Simulation summary

| Formula | Space group | Case | experimental value | Theory | Remark | Result |
|---|---|---|---|---|---|---|
| wurtzite GaAs | - | substitutional Ni impurity at the Ga site, 1/18 substitution | - | PBEsol+SOC | - | maximum absolute local orbital moment 0.037 μB |
| CuZrP₂ | P4/nmm | substitutional Au impurity at the Cu site, 1/8 substitution | - | DFT-HSE06 | - | ΔE_sub 0.96 eV |
| Sr₃ScRhO₆ | R3̄c | substitutional In impurity at the Sr site, 1/12 substitution | - | PET-OMat-S+D3(BJ) (machine-learned potential) | - | ΔE_sub 4.85 eV |
| In₂VO₅ | Cmcm | (001) slab, 10.3 Å thick film | - | SevenNet-0 (machine-learned potential) | - | surface energy σ 0.56 J/m² |
| Ni₁₃Au₃ | Amm2 | substitutional Pt impurity at the Au site (next to 2 Au and 10 Ni), 1/6 substitution | - | DFT-r2SCAN | - | near-Fermi-level density of states (DOS, window half-width ≈ 0.4 eV) 1.123 states/eV per atom; total spin moment m_s of the cell 18.57 μB; max. atomic spin moment m_s 0.799 μB |
| Ti₃Ru | P4/mmm | - | - | DFT-r2SCAN | - | near-Fermi-level density of states (DOS, window half-width ≈ 0.4 eV) 1.105 states/eV per atom |
| VMnFeGa | F-43m | (110) surface, 4.0 Å film | - | r²SCAN+rVV10 | doubtful: it includes the strain energy of another functional's geometry | surface energy σ 1.96 J/m² |
| MgHfAs₂ | R3m | (112̄0) slab, 3.8 Å thick film | - | r²SCAN+SOC | - | E_vac − E_VBM 5.24 eV |
| BeP₂ | C2/c | substitutional vanadium impurity at the P site (site 1 of 5), 1/16 substitution | - | rMGGAC | - | calculated largest energy gap near the Fermi level 0.858 eV; calculated HOMO-LUMO gap 0.858 eV |
| Pb₃SnSe₃Te | Amm2 | neutral Te-site vacancy, 32-atom host supercell, chemical potentials taken from the elemental phases | - | DFT-r2SCAN | - | ΔE_f 2.30 eV |
| Fe₃GaSn₂ | P6/mmm | - | - | DFT-r2SCAN | - | lattice parameter a 5.130 Å; c lattice constant 4.509 Å |
| Cu3N | Pm-3m | - | a = 3.815 Å (D0_9), density 5.84 g/cm³ (298 K) | DFT-r2SCAN | - | lattice parameter a 3.794 Å; density ρ 6.220 g cm⁻³; mean NN distance 1.897 Å; mean Cu–neighbor distance (2 nearest neighbors) 1.897 Å |